Computed values

DFT (PBEsol) predicts that the (110) surface of Sr2ZnPAs (space group Cmc21) (16.3 Å film) has a conduction band minimum below the vacuum level of 2.0 eV. HSE06 hybrid DFT gives a thin film exposing the (010) face of AgAlTe2 (roughly 9 Å in thickness, corresponding to a {110} face of the cubic parent) (remark: doubtful: this k-mesh is coarse for a metal) a conduction band minimum below the vacuum level of 4.0 eV. HSE06+D3(BJ) predicts that a two-dimensional (2D) nanosheet of ordered Hf0.8Zr0.2Se1.6Te0.4 (space group Cm, No. 8) (layer count 2) (remark: doubtful: this k-mesh is coarse for a metal) has a conduction band minimum below the vacuum level of 4.9 eV. r2SCAN+rVV10 predicts that the (001) facet of UPb2TeO8 (space group P2_1/c, No. 14) (4.0 Å slab) has a conduction band minimum below the vacuum level of 4.1 eV.